Computed values

α-quartz SiO<sub>2</sub> (10-10) slab, vicinal silanol coverage 7.6 nm⁻², etch step (*O)2Si(OH)2 + H2O(g) + H2O(g) → (*O)Si(OH)3 + *OH + H2O(g) (H2O breaking the Si-O back bond, with a second H2O as the proton's relay; once the site has reacted with 1 H2O), computational cell spanning 1.31 nm² in the surface plane | transition-state theory on r2SCAN+rVV10 (remark: this method missed its lab check on barriers; a higher saddle may lie on the way) | log10 of the rate constant of crossing the barrier in s⁻¹ (from the adsorbed state, 25 °C): -14.9 | log10 of the rate constant of crossing the barrier in s⁻¹ (from the adsorbed state, 250 °C): -3.8 | log10 of the rate constant of crossing the barrier in s⁻¹ (from the adsorbed state, 600 °C): 2.0